OZr3 (space group P6_222) was studied in r²SCAN, where its density equals 6.69 g/cm³, its energy above competing phases equals 19 meV/atom, its cohesive energy equals 6.48 eV/atom and its states at Fermi level equals 0.64 per eV per atom.
Cr2O7W (space group Cm) was studied in r²SCAN (remark: the magnetic order is undecided), where its magnetic moment equals 0.37 μB/atom.
Within r²SCAN, CoSi2Y4 (space group Pm) is found to have a formation energy of -0.58 eV/atom.
As2BaCoZn (space group I-4m2) was studied in PBEsol, where its formation energy equals -0.53 eV/atom.
A (1 3 0)-oriented surface of Cr3NaSe5 (space group Cmcm) was studied in r²SCAN, where its work function equals 4.85 eV.
Within r²SCAN, Sr2Lu2O5 (space group P21/m) is found to have a density of 7.55 g/cm³, an energy above competing phases of 53 meV/atom and a cohesive energy of 6.37 eV/atom.
A (1 0 2)-oriented surface of C2Co2LuY (space group Pmmm) was studied in r²SCAN, where its work function equals 2.84 eV.
FeOs4AlB2 (space group P-6m2) was studied in r²SCAN, where its shear modulus equals 158 GPa and its Young's modulus equals 401 GPa.
Within r²SCAN, Ge3SrW5 (space group P4/mmm) is found to have a density of 12.79 g/cm³, an energy above competing phases of 329 meV/atom, a cohesive energy of 5.78 eV/atom and a states at Fermi level of 0.52 per eV per atom.
Within r²SCAN, AsMnTi6 (space group Pm-3) is found to have a theoretical band gap of 0.00 eV.
Within r²SCAN, Li3WO4(OH) (space group P-1) is found to have a volume of 9.4 Å³/atom.
Li3NbO3 (space group C2/m) was studied in r²SCAN, where its volume equals 9.6 Å³/atom.
Y2CoS5 (space group Pnnm) was studied in r2SCAN+rVV10, where its density equals 4.44 g/cm³, its cohesive energy equals 5.23 eV/atom and its states at Fermi level equals 0.067 per eV per atom.
Ni2O4Pt (space group Pbam) was studied in r2SCAN+U, where its theoretical least direct gap equals 2.31 eV.
MgRh3Sb4 (space group P6_3/mmc) (treated as non-magnetic) was studied in r2SCAN+rVV10, where its formation energy equals -0.42 eV/atom.
Ga2TaTe5 (space group Amm2) was studied in r2SCAN+rVV10, where its formation energy equals -0.25 eV/atom.